First-principles data

rev-vdW-DF2 run on Al(CH3)Cp adsorbed on Al-terminated θ-CuAl2(001) (remark: a bond is so stretched that an adsorbate may be little more than its pieces) finished: ΔΦ upon adsorption (1 adsorbate per 1.46 nm²) = -0.08 eV, highest unscaled harmonic adsorbate frequency ω_max = 3093 cm^-1